DFT results

| crystal | space group | system | method | remark | result |
|---|---|---|---|---|---|
| NbSeBr3 | P63/m | - | an independent-particle absorption spectrum (r2SCAN+D4, shifted to HSE06's gap) | by direct transitions alone, 0.05 eV above the indirect gap | absorption onset (α = 1 μm⁻¹) 1.53 eV |
| 2H-WS2 | P63/mmc | - | r2SCAN+D4 with independent particles and r2SCAN+D4's gap, where absorption reaches 1 per μm | by direct transitions alone, 0.71 eV above the indirect gap | absorption onset (α = 1 μm⁻¹) 1.89 eV |
| orthorhombic Ti3O3N2 | Cmcm | - | r2SCAN with independent particles and HSE06's gap, where absorption reaches 1 per μm | by direct transitions alone, 0.14 eV above the indirect gap | absorption onset (α = 1 μm⁻¹) 2.88 eV |
| Sr2MgH6 | P-3m1 | - | r2SCAN with independent particles and r2SCAN's gap, where absorption reaches 1 per μm | by direct transitions alone, 0.60 eV above the indirect gap | absorption onset (α = 1 μm⁻¹) 3.91 eV |
| rhombohedral Rb2Na2BaP2 | R-3m | - | r2SCAN+rVV10 with independent particles and HSE06's gap, where absorption reaches 1 per μm | - | absorption onset (α = 1 μm⁻¹) 0.77 eV |
| rhombohedral ordered In0.25Ga0.75Se | R3m | - | r2SCAN+rVV10 with independent particles and HSE06's gap, where absorption reaches 1 per μm | - | absorption onset (α = 1 μm⁻¹) 1.76 eV |
| trigonal LiGeSbTe3 | P3m1 | gap: own, wavelength: 589, thickness: 500 | r2SCAN+rVV10 with independent particles and r2SCAN+rVV10's gap, where absorption reaches 1 per μm | by direct transitions alone, 0.12 eV above the indirect gap | absorption onset (α = 1 μm⁻¹) 0.97 eV |
| monoclinic ThZrBr8 | C2 | - | r2SCAN+rVV10 with independent particles and HSE06's gap, where absorption reaches 1 per μm | by direct transitions alone, 0.22 eV above the indirect gap | absorption onset (α = 1 μm⁻¹) 3.90 eV |
| orthorhombic SbIF2 | Amm2 | - | an independent-particle absorption spectrum (r2SCAN, shifted to HSE06's gap) | - | absorption onset (α = 1 μm⁻¹) 1.19 eV; high-frequency dielectric constant ε∞ in the independent-particle approximation 11.55; theoretical absorption onset relative to the band gap 0.01 eV |
| tetragonal RbTaO2Cl2 | P4/mmm | gap: HSE06, wavelength: 589, thickness: 500 | r2SCAN+rVV10 with independent particles and HSE06's gap, where absorption reaches 1 per μm | by direct transitions alone, 1.10 eV above the indirect gap | absorption onset (α = 1 μm⁻¹) 4.52 eV |
| hexagonal NaCuS | P63/mmc | - | r2SCAN+rVV10 with independent particles and HSE06's gap, where absorption reaches 1 per μm | - | absorption onset (α = 1 μm⁻¹) 1.60 eV |
| hexagonal Rb3SeS2 | P-62m | - | r2SCAN+rVV10 with independent particles and HSE06's gap, where absorption reaches 1 per μm | by direct transitions alone, 1.44 eV above the indirect gap | absorption onset (α = 1 μm⁻¹) 3.56 eV |